Calculated properties

Compound	Symmetry	Method	Electron band mass [m_0]
FrAg2CuS2	C2/m, monoclinic	DFT (PBEsol)	0.44
GaSi2GeC3N	Pm, monoclinic	rev-vdW-DF2	0.46
BaSr2V2O8	R3m, rhombohedral	WC	1.78
RbInSe2	C2/m	DFT (PBEsol)	0.13